{"formula": "gaseous In(dmae)", "case": "name: (2-dimethylaminoethoxo)indium", "xc": "ωB97X-D3(BJ)", "zero-point energy correction [eV]": 3.938}
{"formula": "gaseous RhH(PF3)", "case": "name: hydrido(trifluorophosphine)rhodium", "xc": "ωB97X-D3(BJ)", "zero-point energy correction [eV]": 0.483, "lowest normal-mode frequency (harmonic) [cm-1]": 190, "highest harmonic vibrational frequency [cm-1]": 2235}
{"formula": "gaseous HfCp(NH2)3", "case": "name: triamido(cyclopentadienyl)hafnium", "xc": "ωB97X-D3(BJ)", "zero-point energy correction [eV]": 4.330}
{"formula": "gaseous CuI2⁻", "case": "singlet, anion of: copper diiodide", "xc": "ωB97X-D3(BJ)", "zero-point energy correction [eV]": 0.035}
{"formula": "gaseous SnH2(NH3)", "case": "name: amminedihydridotin", "xc": "ωB97X-D3(BJ)", "zero-point energy correction [eV]": 1.368, "lowest normal-mode frequency (harmonic) [cm-1]": 92, "highest harmonic vibrational frequency [cm-1]": 3639}
{"formula": "gaseous SiH2ClI⁺", "case": "doublet, cation of: chloroiodosilane", "xc": "ωB97X-D3(BJ)", "zero-point energy correction [eV]": 0.530, "lowest normal-mode frequency (harmonic) [cm-1]": 60, "highest harmonic vibrational frequency [cm-1]": 2376}
{"formula": "gaseous GaBr2⁺", "case": "singlet, cation of: gallium dibromide", "xc": "ωB97X-D3(BJ)", "zero-point energy correction [eV]": 0.058}
{"formula": "gaseous NiOBr", "case": "name: bromooxonickel", "xc": "ωB97X-D3(BJ)", "zero-point energy correction [eV]": 0.058}
{"formula": "gaseous CdBr", "case": "name: cadmium monobromide", "xc": "ωB97X-D3(BJ)", "zero-point energy correction [eV]": 0.014, "harmonic frequency [cm-1]": 233}
{"formula": "gaseous SiCl4(NHMe2)⁻", "case": "doublet, anion of: tetrachloro(dimethylamine)silicon", "xc": "ωB97X-D3(BJ)", "zero-point energy correction [eV]": 2.753}
{"formula": "gaseous CuH2⁻", "case": "singlet, anion of: copper dihydride", "xc": "ωB97X-D3(BJ)", "zero-point energy correction [eV]": 0.268}
{"formula": "gaseous CoOCl2⁻", "case": "quintet, anion of: dichlorooxocobalt", "xc": "ωB97X-D3(BJ)", "zero-point energy correction [eV]": 0.121}